DFT results

- Ba2Pt4Ga3Sn in P-4m2: DFT-r2SCAN DOS near E_F (about ±0.4 eV) 0.460 states/eV per atom